Simulation summary

CrBaO2 (space group #63)
functional: r2SCAN
formation energy: -2.40 eV atom⁻¹

NaYSe2 (space group C2/m)
functional: r2SCAN
calculated density: 4.46 g/cm³
E_coh per atom: 4.51 eV atom⁻¹

Zr6SiBi2 (space group #189)
functional: PBE
mean atomic volume: 22.6 Å3/atom

Th2Y2Ca4Te11 (space group #164)
functional: r²SCAN+rVV10
mean atomic volume: 35.2 Å3/atom

HgCdTe2 (space group Pmn21)
functional: r²SCAN+rVV10
calculated direct gap Eg^dir: 0.78 eV

MnF3 (space group P3121)
functional: r²SCAN+U
magnetic moment: 1.00 Bohr magnetons per atom

Ru2Lu (space group #227), (111) face
functional: r2SCAN
surface energy γ: 2.20 J m-2

PtNa2Se2 (space group #36)
functional: r²SCAN+rVV10
formation energy: -0.94 eV atom⁻¹